r2SCAN gives AlN:Te (P63mc, [Te] = 1.3×10²¹ cm⁻³, 2.78% of N sites) (neutral dopants in periodic images, cell of undoped host at r2SCAN, Cs, no SOC) (remark: not checked against measurements; the valence band edge is ill-defined) a calculated centroid of the minority-spin Te p-derived in-gap level, measured from the valence band maximum of 0.56 eV, a calculated E_min − E_VBM of the minority-spin Te p in-gap band of 0.31 eV, a calculated upper edge of the minority-spin tellurium p level in the band gap above the valence-band maximum of 1.02 eV, a fractional occupation of the minority-spin Te p level within the gap of 100 % and a Te character of the minority-spin Te p level in the band gap of 41 %.